Simulation summary

InAsTe3 (P21/c); r2SCAN+rVV10; formation energy from the elements -0.12 eV/atom
Cu16Mg7FeO32 (P1, No. 1); DFT-HSE06; formation energy from the elements -1.02 eV/atom
MoGeSi (I4mm); DFT-r2SCAN; formation energy from the elements -0.26 eV/atom
InSb15Br48 (Cm); HSE06+D3; formation energy from the elements -0.62 eV/atom
Nd63Sc (Fm-3m); DFT-r2SCAN; formation energy from the elements 0.02 eV/atom
Al2GeS (Pna21); DFT-HSE06; formation energy from the elements -0.48 eV/atom
Sc5S2 (C2/c, No. 15); r2SCAN+rVV10; formation energy from the elements -1.14 eV/atom
Ni2PtSi (I4/mcm); DFT-r2SCAN; formation energy from the elements -0.49 eV/atom
Mg8Sn8Sb15N (C2, No. 5); HSEsol; formation energy from the elements -0.16 eV/atom
Ca2Ag2Zn (Immm, No. 71); DFT-r2SCAN; formation energy from the elements -0.29 eV/atom
Y8TaV7O32 (I-4, No. 82); B3LYP; formation energy from the elements -3.33 eV/atom
Mg4Ag3Al (Im-3m, No. 229); DFT-r2SCAN; formation energy from the elements -0.14 eV/atom
Sc2Mg3Hg3 (P63/mcm, No. 193); DFT-r2SCAN; formation energy from the elements -0.32 eV/atom
La2HfSe5 (Pnma, No. 62); r2SCANh; formation energy from the elements -2.12 eV/atom
Mg7CdIn8Se16S4 (P3m1, No. 156); HSE06+D3; formation energy from the elements -0.98 eV/atom
Tl2CdGeTe4 (I-42m, No. 121); HSEsol; formation energy from the elements -0.31 eV/atom